Computed values

Crystal & Space group & Method & Remark & Result \\
\hline
B$_2$Nb$_2$Os & P4/mnc, No. 128 & r²SCAN & - & crystal elongation from the Wulff construction 1; particle flatness (Wulff model) 1.02; relative area of the most exposed facet family in the Wulff construction 46 %; mean surface energy of the equilibrium morphology 2.872 J/m2; 5 nm particle formation energy -0.398 eV per atom; degree of sphericity of the equilibrium crystal habit 0.94 \\
Ge$_2$O$_6$Si & Ibam, No. 72 & r²SCAN & with most of the surface rearranged & crystal elongation from the Wulff construction 1.02; particle flatness (Wulff model) 1.09; relative area of the most exposed facet family in the Wulff construction 54 %; mean surface energy of the equilibrium morphology 1.033 J/m2; 5 nm particle formation energy -2.011 eV per atom; degree of sphericity of the equilibrium crystal habit 0.88 \\
Zr8Si & I4/mmm & r²SCAN & - & crystal elongation from the Wulff construction 1.03; particle flatness (Wulff model) 1; relative area of the most exposed facet family in the Wulff construction 31 %; mean surface energy of the equilibrium morphology 1.66 J/m2; 5 nm particle formation energy 0.147 eV per atom; degree of sphericity of the equilibrium crystal habit 0.95 \\
Y3In5 & Cmcm & r2SCAN+rVV10 & - & crystal elongation from the Wulff construction 1.01; particle flatness (Wulff model) 1.08; mean surface energy of the equilibrium morphology 1.134 J/m2; 5 nm particle formation energy -0.409 eV per atom; degree of sphericity of the equilibrium crystal habit 0.96 \\
ClNdRh & R$\bar{3}$m, No. 166 & rev-vdW-DF2 & - & crystal elongation from the Wulff construction 1; particle flatness (Wulff model) 8.49; relative area of the most exposed facet family in the Wulff construction 82 %; mean surface energy of the equilibrium morphology 0.28 J/m2; degree of sphericity of the equilibrium crystal habit 0.48 \\
Hf$_8$NiSb$_5$Zr$_2$ & I422, No. 97 & r²SCAN & - & crystal elongation from the Wulff construction 1; particle flatness (Wulff model) 1.03; relative area of the most exposed facet family in the Wulff construction 29 %; mean surface energy of the equilibrium morphology 1.53 J/m2; 5 nm particle formation energy -0.339 eV per atom; degree of sphericity of the equilibrium crystal habit 0.97 \\
ordered ZnGe$_{0.5}$Si$_{0.5}$As$_2$ & I$\bar{4}$ & r2SCAN+rVV10 & - & crystal elongation from the Wulff construction 1.02; particle flatness (Wulff model) 1; relative area of the most exposed facet family in the Wulff construction 38 %; mean surface energy of the equilibrium morphology 0.93 J/m2; 5 nm particle formation energy -0.082 eV per atom; degree of sphericity of the equilibrium crystal habit 0.95 \\
MAB phase manganese aluminum boride & - & r²SCAN & - & crystal elongation from the Wulff construction 1.25; particle flatness (Wulff model) 1.01; relative area of the most exposed facet family in the Wulff construction 43 %; mean surface energy of the equilibrium morphology 2.027 J/m2; 5 nm particle formation energy -0.239 eV per atom; degree of sphericity of the equilibrium crystal habit 0.91 \\
Ca$_6$Tl$_5$ & Immm, No. 71 & r2SCAN+rVV10 & - & crystal elongation from the Wulff construction 1.02; particle flatness (Wulff model) 1.014; relative area of the most exposed facet family in the Wulff construction 38 %; mean surface energy of the equilibrium morphology 0.73 J/m2; 5 nm particle formation energy -0.302 eV per atom; degree of sphericity of the equilibrium crystal habit 0.94 \\
HfO$_6$Si$_2$ & C2/c, No. 15 & r²SCAN & - & crystal elongation from the Wulff construction 1.23; particle flatness (Wulff model) 1.02; relative area of the most exposed facet family in the Wulff construction 44 %; mean surface energy of the equilibrium morphology 1.056 J/m2; 5 nm particle formation energy -3.141 eV per atom; degree of sphericity of the equilibrium crystal habit 0.86 \\